Calculations on Mn2Al (I4/mmm) with optPBE-vdW yield a θD from the mean sound velocity of 637.6 K. With r2SCAN meta-GGA, we obtain for Ti2Ta3Nb3 (Immm) a DOS near EF (about ±0.2 eV) of 1.383 states/eV per atom. With GAM, we obtain for Ga2Al4AsP5 (P3m1) an elastic constant C13 of 34.61 GPa, an elastic constant C33 of 166.9 GPa, an elastic constant C44 of 46.45 GPa, a VRH Poisson's ratio of 0.228, an empirically estimated Vickers hardness of 7.907 GPa and a longitudinal sound speed in the polycrystalline material of 6.899 km/s. With r2SCAN+D3(BJ), we obtain for C18H14O2Te2 (P-1) an atomic volume of 12 Å³/atom. Calculations on C3H5N9 (P-1) (at 3 GPa) with PBE0 yield a calculated electronic band gap of 5.1 eV. Calculations on BaCoSe2O8 (R-3) (spins 120° spiral) with GGA-PBEsol yield an avg. NN distance rNN of 1.805 angstrom. Calculations on Co4Al3Si (P4/mmm) (at 5 GPa) with DFT-LDA (remark: doubtful) yield an atomic volume of 10 Å³/atom. Calculations on lanthanum orthochromite (Pnma) with GGA-PBEsol (remark: not the ground state) yield a magnetic moment of 0.6 Bohr magnetons per atom. With AM05, we obtain for CaBiSe2Br (C2/m) (-1.5% biaxial strain in the (001) plane) a calculated electronic band gap of 1.6 eV. With HSE06 hybrid DFT, we obtain for ZrPd2Al (P63/mmc) (remark: doubtful: it includes the strain energy of another functional's geometry) a ΔHf of -1.0 eV atom⁻¹. With TASK, we obtain for an isolated sheet of Mo2S2SeTe (remark: doubtful) a conduction band minimum below the vacuum level of 4.3 eV. Calculations on SiGe5N8 (Pm) (+1.8% shear strain between [001] and [010]) with M06-2X yield a calculated lowest direct band-gap energy E_dir of 7.495 eV. With r2SCAN meta-GGA, we obtain for CaOsF6 (R-3m) a lowest optical-branch frequency at the BZ center (negative for an imaginary mode) of -882.0 cm⁻¹. With r2SCAN meta-GGA, we obtain for Nb2Cu (P63/mmc) (at 20 GPa) a relative volume variation of -8.878 %. Calculations on BaSr3Cd4Bi4S2 (Amm2) (at 3 GPa) with r2SCAN meta-GGA yield an atomic volume of 30 Å³/atom. Calculations on Ag2Li2RhO4 (C2/m) with SevenNet-l3i5 (machine-learned potential) yield a ΔHf of -0.8 eV atom⁻¹.